Computed values

Crystal & Space group & System & Functional & Bulk modulus K [GPa] \\
\hline
Ni$_3$Pd$_3$Pt$_2$ & Pmmm, No. 47 & lattice parameters set to Fe$_2$Pd$_3$Ni$_3$ values & PBEsol & 316 \\